monoclinic Ga₃BAsBi₃ in Cm was studied in DFT (PBEsol), where its longitudinal speed of sound in a polycrystal equals 3.579 km/s, its transverse speed of sound in a polycrystal equals 2.016 km/s and its elastic Debye temperature equals 225.1 K.

Within vdW-DF3-opt2, rhombohedral Mg₂HgZn₂S₅ in R3m (remark: doubtful: it includes the strain energy of another functional's geometry) is found to have a formation energy of -1.00 eV per atom.

tetragonal Sc₂GeS in I-42d was studied in HSE06 hybrid DFT, where its theoretical smallest direct gap equals 0.887 eV and its hole mass (harmonic mean over directions) equals 1.043 m_e.

hexagonal PtIr₂Cu₃ in P-6m2 (in the PtNi₂Cu₃ lattice) was studied in MACE-MPA-0 (machine-learned potential), where its lowest optical phonon at the zone centre (negative if imaginary) equals 52.73 cm⁻¹.

MnNiCu2 in I4/mmm was studied in HSE06 hybrid DFT, where its density of states within about 0.2 eV of the Fermi level equals 0.203 states/eV per atom, its spin polarisation near the Fermi level equals 4.73 % and its largest spin moment on one atom equals 4.174 μB.

Within r2SCAN+rVV10+SOC, tetragonal LaCuSb in I4₁md (in the LaPtSb lattice) is found to have a density of states within about 0.2 eV of the Fermi level of 0.619 states/eV per atom.

ScInZr2N4 in Cmmm was studied in optB88-vdW, where its volume equals 12.2 Å³ per atom.

cubic Mg₂AlNbO₆ in Fm-3m was studied in mBJ, where its mean electron effective mass equals 0.86 electron masses.

trigonal LiSrZnF₆ in P312 ((0001)-plane biaxial strain: +1.5%) was studied in rSCAN, where its density of states within about 0.2 eV of the Fermi level equals 1.057 states/eV per atom.

Within MS0, orthorhombic HgMg₃SeTe₃ in Amm2 is found to have a hole mass (harmonic mean over directions) of 0.305 m_e.

Within HSE06 hybrid DFT, tetragonal Rb₂TeO₂F₄ in I4/m is found to have a theoretical band gap of 5.34 eV.

Within MS1, tetragonal Ta₂NbAu in P4/mmm is found to have a volume of 17.4 Å³ per atom.